Calculated properties

r²SCAN gives CsBeBrCl2 in Cc (+2.4% uniaxial strain along [100], other dimensions held) (remark: without LO-TO splitting) a highest-frequency Γ mode without LO–TO splitting of 594 cm^-1. HSE06 gives rhombohedral Cd2Zn3STe4 in R3m, rhombohedral a me* of 0.15 m_0. HISS predicts that ZrTiNi2Ge2 in R3m has a calculated Eg of 0.78 eV. HSE06 predicts that rhombohedral ScInS2 in R-3m, rhombohedral (biaxially strained by -1% in the (0001) plane) has a calculated minimum direct band gap of 2.101 eV, an elastic strain energy of 1.755 meV atom⁻¹ and an average in-plane stress (tensile positive) of -1.122 GPa. r²SCAN predicts that trigonal Pt7Ni2 in P-31m, trigonal (at a pressure of 7.5 GPa) (remark: without LO-TO splitting) has a highest-frequency Γ mode without LO–TO splitting of 217 cm^-1. PBEsol predicts that cubic Co7Al in Fm-3m, cubic (+0.75% [001] uniaxial strain) has a DOS within ~0.2 eV of EF of 1.321 states/eV per atom, an electron spin polarization in an energy window around EF of -62.52 %, a largest single-site spin moment (m_max) of 1.476 μ_B, an elastic strain energy of 0.285 meV atom⁻¹ and a uniaxial stress σ (positive in tension) of 1.076 GPa. r2SCAN+SOC predicts that orthorhombic Zr2PtSi2 in Immm, orthorhombic has a ΔHf of -1.10 eV atom⁻¹. PET-MAD-S 1.6 (machine-learned potential) gives monoclinic TiMoSi2 in C2/m, monoclinic an atomic volume of 14.5 Å3/atom. r²SCAN gives monoclinic MoNbAl6 in C2/m, monoclinic a ΔHf of -0.40 eV atom⁻¹. PBEsol gives Sr3Ca3SiS8 in R-3m a calculated minimum direct band gap of 1.156 eV. PBEsol predicts that tetragonal antimony telluride in I41md, tetragonal has a DOS within ~0.2 eV of EF of 0.205 states/eV per atom. HSE06 gives Heusler HfRh2Al a ΔHf of -1.23 eV atom⁻¹. r2SCAN+D3(BJ) predicts that hexagonal ordered WSe1.5Te0.5 in P-6m2, hexagonal has a calculated minimum direct band gap of 0.879 eV. r2SCAN+D3(BJ) gives monoclinic TeSe2 in C2, monoclinic an atomic volume of 29.0 Å3/atom. PET-MAD-S 1.6 (machine-learned potential) gives trigonal Ca3S2Se in P-3m1, trigonal a second-order elastic constant C44 of 44.99 GPa, a Poisson's ratio (Hill) of 0.220, a polycrystalline longitudinal sound velocity of 5.995 km s⁻¹, a transverse wave speed cT in a polycrystalline solid of 3.591 km s⁻¹ and a Debye temperature derived from elastic moduli of 409.0 K. vdW-DF3-opt2 predicts that tetragonal MoRe8 in I4/mmm, tetragonal has a DOS within ~0.2 eV of EF of 1.041 states/eV per atom. PET-MAD-S 1.6 (machine-learned potential) predicts that rhombohedral In4GaPAs4 in R3m, rhombohedral has a softest optical mode frequency at q = 0 (negative if unstable) of 33.38 cm^-1. MN12-SX gives cubic Mn3Ru in Pm-3m, cubic (remark: doubtful: a missing or small moment may come from starting with too little spin, or none) a DOS within ~0.2 eV of EF of 0.604 states/eV per atom. r²SCAN gives hexagonal CaLiP in P63/mmc, hexagonal a me* of 0.51 m_0. PET-MAD-S 1.6 (machine-learned potential) gives trigonal Rb2InScS4 in P-3m1, trigonal a ΔHf of -1.58 eV atom⁻¹. SevenNet-0 (machine-learned potential) gives PdMg5 in P-62m an atomic volume of 19.8 Å3/atom. PET-MAD-S 1.6 (machine-learned potential) gives rhombohedral GaAl4AsSb4 in R3m, rhombohedral a Voigt–Reuss–Hill shear modulus of 28.90 GPa, a VRH Young's modulus of 73.19 GPa, a second-order elastic constant C11 of 93.81 GPa, a second-order elastic constant C12 of 32.72 GPa, a second-order elastic constant C13 of 27.38 GPa and a second-order elastic constant C33 of 107.6 GPa. DD-RSH-CAM predicts that monoclinic ZnN6 in C2, monoclinic has a calculated Eg of 7.05 eV. DD-RSH-CAM gives MgZn7S6Se2 in P3m1 a calculated Eg of 3.45 eV.